DFT results

Q: What does PBEsol give for AgPd<sub>2</sub>Sn (space group #123) (remark: doubtful: the cell and its end members may not have kept one structure)?
A: The E<sub>mix</sub> (ref. Pd<sub>3</sub>Sn and Ag<sub>3</sub>Sn, both Pm-3m) is -3.378 meV atom⁻¹.

Task: estimate the optB88-vdW result for Ag<sub>5</sub>PdSn<sub>2</sub> (space group #139) (remark: doubtful: it includes the strain energy of another functional's geometry).
Answer: E<sub>mix</sub> (ref. Pd<sub>3</sub>Sn and Ag<sub>3</sub>Sn, both Pm-3m) 5.672 meV atom⁻¹